r2SCAN on HSE06 geometries run on 4H-SiC, Ir_i, 4H polytype, charge 0, spin 1/2, about C1 symmetry, nucleus: C with 4 Si at 1.82 to 1.90 Å, 2.84 Å from the atom with the most spin finished: net spin within the atom's Voronoi cell = 0.029 electrons
DD-PBE0 on HSE06 geometries run on monoclinic HfO2 [P21/c], Lu on Hf's site next to Lu on Hf's site, charge -1, spin 1/2, about C1 symmetry, nucleus: Lu with 7 O at 2.15 to 2.32 Å, part of the defect, 2.3 Å from the atom with the most spin (remark: this charge is never the stable one) finished: net spin within the atom's Voronoi cell = -0.003 electrons
HSE06 run on diamond cubic Si, (Te_Si–S_Si) defect complex, charge +1, spin 1/2, about Cs symmetry, nucleus: Si with 4 Si at 2.35 to 2.37 Å, 3.75 Å from the atom with the most spin, mean of 2 alike (remark: probably depends on the cell's size; sensitive to the k-mesh) finished: net spin within the atom's Voronoi cell = 0.013 electrons, spin-up minus spin-down s occupation in the atom's PAW sphere = 0.002 electrons, integrated p spin density inside the atomic PAW sphere = 0.001 electrons, d contribution to the site's PAW-sphere spin magnetisation = 0.001 electrons
HSE06 run on zinc-blende SiGe [F-43m], Pd on Si's site, an ordered alloy, charge +1, spin 1/2, about C3v symmetry, nucleus: Ge with 3 Si at 2.39 Å and 1 Pd at 2.43 Å, with the most spin (remark: sensitive to the k-mesh) finished: net spin within the atom's Voronoi cell = 0.264 electrons, spin-up minus spin-down s occupation in the atom's PAW sphere = 0.017 electrons, integrated p spin density inside the atomic PAW sphere = 0.141 electrons
PBEsol on HSE06 geometries run on HfZrO4 [Pc], (Ta_Hf–Al_Zr) defect complex, polar orthorhombic phase, Hf and Zr in alternate (001) planes, charge +1, spin 1/2, about C1 symmetry, nucleus: Ta with 7 O at 1.93 to 2.22 Å, part of the defect, 3.25 Å from the atom with the most spin (remark: a lower, rearranged state exists) finished: net spin within the atom's Voronoi cell = -0.002 electrons
r2SCAN on HSE06 geometries run on wurtzite GaN [P63mc], Mg on Ga's site next to Mn on Ga's site, charge +1, spin 1, about Cs symmetry, nucleus: Mn with 4 N at 1.76 to 1.82 Å, part of the defect and with the most spin finished: net spin within the atom's Voronoi cell = 1.955 electrons
r2SCAN on HSE06 geometries run on diamond-cubic Ge [Fd-3m], interstitial Zn, at the measured lattice, charge +1, spin 1/2, about Td symmetry, nucleus: Ge with 4 Ge at 2.44 to 2.45 Å, 4.71 Å from the atom with the most spin, mean of 12 alike (remark: probably depends on the cell's size) finished: net spin within the atom's Voronoi cell = 0.009 electrons
HSE06 run on monoclinic ZrO2 [P2_1/c], Nb_Zr, charge 0, spin 1/2, about C1 symmetry, nucleus: Zr with 7 O at 2.04 to 2.28 Å, 3.32 Å from the atom with the most spin finished: net spin within the atom's Voronoi cell = 0.001 electrons, spin-up minus spin-down s occupation in the atom's PAW sphere = 0.001 electrons